a-InGaZnO4 (6.9 OH/nm²), surface O atom (bonded to Ga, and to Zr of the adsorbate; 0.1 Å above the adsorbate-free surface's top heavy atom) beside the adsorbed product of the step O-H* + O-Zr(NEtMe)3* → (O)2Zr(NEtMe)2* + HNEtMe (earlier: Zr(NEtMe)4 binds at O-H and loses NEtMe as HNEtMe), surface concentration Γ = 0.86 nm⁻² | r2SCAN+rVV10 (remark: one small patch, and a learned potential made the glass; the surface is metastable, as it has a lower form; the product may have lower forms) | bond length O-Ga 1.79 Å | bond length O-Zr (to the adsorbate) 1.95 Å